Computed values

InTe, two-dimensional crystal, biaxially strained in plane by -1% by PET-OMAD-S (machine-learned potential) (remark: without LO-TO splitting) => highest Γ-point phonon frequency 203 1/cm
WFe in Cmmm by PBE => mean density of states in a window of roughly ±0.4 eV centred on EF 0.791 states/eV per atom, maximum spin magnetic moment on a single atom 1.957 μ_B
GeSiO4 in Cmmm, +1% biaxial strain in the (100) plane by PBEsol => lowest q = 0 optical phonon frequency ν_opt (minus sign if imaginary) 186.4 1/cm, average electronic part of the relative permittivity 3.954
TiVO4 in I-4m2 by LDA => total magnetic moment per atom 0.2 μB/atom